Calculated properties

Calculations on a neutral S_{Se} center (next to 3 W) in ordered W0.75Mo0.25S1.25Se0.75 (space group No. 6) (24-atom simulation cell) with rev-vdW-DF2 yield an average outward displacement of the defect's nearest neighbors of -0.024 Å and a maximum atomic displacement in the host lattice of 0.035 Å.
Calculations on a neutral Al_{V} center (5-fold site) in AlC2V (space group No. 156) (32-atom simulation cell) with PBE yield an average outward displacement of the defect's nearest neighbors of 0.064 Å and a maximum atomic displacement in the host lattice of 0.087 Å.
With r2SCAN, we obtain for a neutral Vac_{In} center in spinel In2MgO4 (space group No. 227) (28-atom simulation cell) an average outward displacement of the defect's nearest neighbors of 0.206 Å and a maximum atomic displacement in the host lattice of 0.247 Å.
Calculations on a neutral Ge_{W} center (site 1 of 2) in ordered WGe0.5Si0.5O4 (space group No. 47) (36-atom simulation cell) with PBE yield an average outward displacement of the defect's nearest neighbors of -0.054 Å and a maximum atomic displacement in the host lattice of 0.147 Å.